Relaxed structures from a DFT study of an SnS-type monolayer of Pb2SSe (Pb and S above, Pb and Se below)

They can include metastable forms, forms that only their symmetry keeps from distorting, and reference structures, such as a clean host or a free molecule. Many lattices were held, and may come from another functional.

A free-standing sheet (2 Pb, 1 S and 1 Se atoms), relaxed in r2SCAN+rVV10 with the lattice free:
4
Lattice="4.3158 0 0 0 4.2809 0 0 0 17" pbc="T T F"
Pb 2.352 2.14 7.075
Se 0.142 0 7.151
S 2.277 2.14 9.75
Pb 0.32 0 9.923

A free-standing sheet (2 Pb, 1 S and 1 Se atoms), relaxed in r2SCAN+rVV10:
4
Lattice="4.3158 0 0 0 4.2809 0 0 0 17" pbc="T T F"
Se 0.194 0 7.142
Pb 2.352 2.14 7.087
S 2.352 2.14 9.759
Pb 0.194 0 9.914

A free-standing sheet (2 Pb, 1 S and 1 Se atoms), relaxed in r2SCAN+rVV10:
4
Lattice="4.3158 0 0 0 4.2809 0 0 0 17" pbc="T T F"
Pb 2.351 2.14 7.101
Se 0.144 0 7.175
S 2.279 2.14 9.775
Pb 0.317 0 9.949

A free-standing sheet (2 Pb, 1 S and 1 Se atoms), relaxed in r2SCAN+rVV10 with the lattice free:
4
Lattice="4.2886 0 0 0 4.2886 0 0 0 17" pbc="T T F"
Se 0.193 0 7.144
Pb 2.337 2.144 7.082
S 2.337 2.144 9.757
Pb 0.193 0 9.918

A free-standing sheet (2 Pb, 1 S and 1 Se atoms), relaxed in r2SCAN+rVV10 with the lattice free:
4
Lattice="4.2956 0.0076 0 0.0076 4.2956 0 0 0 17" pbc="T T F"
Pb 2.344 2.151 7.079
Se 0.17 4.266 7.147
S 2.3 2.107 9.754
Pb 0.269 0.076 9.921

A free-standing sheet (2 Pb, 1 S and 1 Se atoms), relaxed in r2SCAN+rVV10:
4
Lattice="4.3158 0 0 0 4.2809 0 0 0 17" pbc="T T F"
Pb 2.352 2.138 7.08
Se 0.194 4.239 7.147
S 2.352 2.078 9.754
Pb 0.194 0.107 9.92

A free-standing sheet (2 Pb, 1 S and 1 Se atoms), relaxed in r2SCAN+rVV10 while held at one point of the path of reversal:
4
Lattice="4.3158 0 0 0 4.2809 0 0 0 17" pbc="T T F"
Se 0.125 0 7.136
Pb 2.348 2.14 7.05
S 2.267 2.141 9.724
Pb 0.351 4.28 9.908

A free-standing sheet (2 Pb, 1 S and 1 Se atoms), relaxed in r2SCAN+rVV10:
4
Lattice="4.3158 0 0 0 4.2809 0 0 0 17" pbc="T T F"
Pb 2.352 2.14 7.076
Se 0.246 0 7.151
S 2.427 2.14 9.75
Pb 0.068 0 9.924

A free-standing sheet (2 Pb, 1 S and 1 Se atoms), relaxed in r2SCAN with the lattice free:
4
Lattice="4.3531 0 0 0 4.2961 0 0 0 17" pbc="T T F"
Pb 2.381 2.148 7.103
Se 0.129 0 7.174
S 2.275 2.148 9.776
Pb 0.351 0 9.948

A free-standing sheet (2 Pb, 1 S and 1 Se atoms), relaxed in r2SCAN:
4
Lattice="4.3531 0 0 0 4.2961 0 0 0 17" pbc="T T F"
Se 0.196 0 7.136
Pb 2.372 2.148 7.092
S 2.372 2.148 9.763
Pb 0.196 0 9.908

A free-standing sheet (2 Pb, 1 S and 1 Se atoms), relaxed in r2SCAN:
4
Lattice="4.3531 0 0 0 4.2961 0 0 0 17" pbc="T T F"
Pb 2.38 2.148 7.103
Se 0.129 0 7.174
S 2.275 2.148 9.776
Pb 0.352 0 9.947

A free-standing sheet (2 Pb, 1 S and 1 Se atoms), relaxed in r2SCAN with the lattice free:
4
Lattice="4.3086 0 0 0 4.3086 0 0 0 17" pbc="T T F"
Se 0.194 0 7.139
Pb 2.348 2.154 7.087
S 2.348 2.154 9.761
Pb 0.194 0 9.913

A free-standing sheet (2 Pb, 1 S and 1 Se atoms), relaxed in r2SCAN with the lattice free:
4
Lattice="4.3205 0.013 0 0.013 4.3205 0 0 0 17" pbc="T T F"
Pb 2.365 2.171 7.081
Se 0.167 4.281 7.145
S 2.302 2.108 9.755
Pb 0.29 0.096 9.919

A free-standing sheet (2 Pb, 1 S and 1 Se atoms), relaxed in r2SCAN:
4
Lattice="4.3531 0 0 0 4.2961 0 0 0 17" pbc="T T F"
Pb 2.372 2.15 7.083
Se 0.196 4.243 7.144
S 2.372 2.066 9.756
Pb 0.196 0.134 9.917

A free-standing sheet (2 Pb, 1 S and 1 Se atoms), relaxed in r2SCAN while held at one point of the path of reversal:
4
Lattice="4.3531 0 0 0 4.2961 0 0 0 17" pbc="T T F"
Se 0.135 0 7.127
Pb 2.381 2.148 7.058
S 2.279 2.148 9.731
Pb 0.341 0 9.9

A free-standing sheet (2 Pb, 1 S and 1 Se atoms), relaxed in r2SCAN:
4
Lattice="4.3531 0 0 0 4.2961 0 0 0 17" pbc="T T F"
Se 0.262 0 7.149
Pb 2.364 2.148 7.078
S 2.47 2.148 9.751
Pb 0.04 0 9.922

A free-standing sheet (2 Pb, 1 S and 1 Se atoms), relaxed in PBEsol:
4
Lattice="4.2543 0 0 0 4.2544 0 0 0 17" pbc="T T F"
Se 0.19 0 7.125
Pb 2.318 2.127 7.147
S 2.316 2.127 9.821
Pb 0.194 0 9.906

A free-standing sheet (2 Pb, 1 S and 1 Se atoms), relaxed in PBEsol with the lattice free:
4
Lattice="4.2542 -0.0001 0 -0.0001 4.2542 0 0 0 17" pbc="T T F"
Pb 2.318 2.127 7.131
Se 0.19 4.253 7.111
S 2.316 2.125 9.806
Pb 0.195 0.004 9.892

A free-standing sheet (2 Pb, 1 S and 1 Se atoms), relaxed in LDA:
4
Lattice="4.2126 0 0 0 4.2133 0 0 0 17" pbc="T T F"
Se 0.19 0 7.148
Pb 2.296 2.107 7.141
S 2.296 2.107 9.8
Pb 0.188 0 9.911

A free-standing sheet (2 Pb, 1 S and 1 Se atoms), relaxed in LDA with the lattice free:
4
Lattice="4.2128 -0.0001 0 -0.0001 4.2128 0 0 0 17" pbc="T T F"
Se 0.189 0 7.123
Pb 2.296 2.106 7.114
S 2.296 2.106 9.774
Pb 0.19 0 9.886

A free-standing sheet (8 Pb, 4 S and 4 Se atoms), loosely relaxed in r2SCAN+rVV10:
16
Lattice="8.6316 0 0 0 8.5619 0 0 0 17" pbc="T T F"
Pb 2.285 2.088 7.079
Pb 6.602 2.081 7.079
Se 0.155 4.224 7.143
Se 4.417 4.225 7.144
Pb 2.287 6.362 7.079
Pb 6.602 6.369 7.079
Se 0.101 8.506 7.144
Se 4.471 8.505 7.143
S 2.287 2.021 9.752
S 6.6 2.148 9.752
S 6.603 6.302 9.752
S 2.284 6.429 9.752
Pb 0.058 4.226 9.916
Pb 4.515 4.222 9.917
Pb 0.199 8.503 9.916
Pb 4.374 8.506 9.915
